Simulation summary

Ag2 Bi1 Sb1 Se4 in Imma, Sn dopant on a Bi site (Sn_{Bi}) by HSE -> transition level above valence band (+1/-1) 0.32 eV, transition level below conduction band (+1/-1) 0.34 eV
β-yttrium fluoride, Hf dopant on an Y site (Hf_{Y}) by r²SCAN with HSE06 band edges -> transition level above valence band (-2/-3) 9.88 eV
Ag1 Bi3 Te5 in C2/m, Bi vacancy (V_{Bi}), 4i position, fractional coordinates 0.03, 0, 0.29 by HSE (remark: further charges may be stable) -> transition level above valence band (+1/-3) 0.10 eV, transition level below conduction band (+1/-3) 0.50 eV
O6 Sc1 Y3 in Cmc21, Ni dopant on a Sc site (Ni_{Sc}) by r²SCAN with HSE06 band edges -> transition level above valence band (+3/+2) 0.07 eV
silver zinc phosphate in P21/c, O vacancy (V_{O}), atomic position 4e: 0.35, 0.67, 0.12 by r²SCAN with HSE06 band edges (remark: further charges may be stable) -> transition level above valence band (+2/0) 1.39 eV, transition level below conduction band (+2/0) 2.20 eV
HP2-silicon disulfide, Mn dopant on a Si site (Mn_{Si}), atomic position 4e: 0.2, 0.13, 0.66 by r²SCAN with HSE06 band edges (remark: further charges may be stable) -> transition level above valence band (+1/0) 0.62 eV, transition level below conduction band (+1/0) 3.24 eV
copper germanium sulfide in Imm2, interstitial Ge (Ge_{i}) by HSE (remark: further charges may be stable) -> transition level above valence band (+2/0) 0.09 eV, transition level below conduction band (+2/0) 0.56 eV
Bi2 O10 Te2 W1 in C2/c, Bi vacancy (V_{Bi}) by HSE (remark: further charges may be stable) -> transition level above valence band (+1/-1) 1.05 eV
monoclinic hafnium oxide, C–Ba complex (C_{O}–Ba_{Hf}) by r²SCAN (remark: Ba_Hf–C_O(-2) is lower with its parts further apart) -> transition level above valence band (-2/-4) 3.71 eV
chalcopyrite AgGaSe2 in I-42d, interstitial Ga by HSE -> transition level above valence band (+3/+1) 0.46 eV, transition level below conduction band (+3/+1) 0.94 eV
HZO in P21, Zr vacancy (V_{Zr}) by r²SCAN with HSE06 band edges -> transition level above valence band (-2/-3) 1.74 eV, transition level below conduction band (-2/-3) 3.97 eV, transition level above valence band (-3/-4) 1.84 eV, transition level below conduction band (-3/-4) 3.86 eV
Hf1 O8 Ti3 in P-1, Ti antisite on the Hf site (Ti_{Hf}) by r²SCAN with HSE06 band edges -> transition level above valence band (+2/0) 0.72 eV, transition level below conduction band (+2/0) 3.34 eV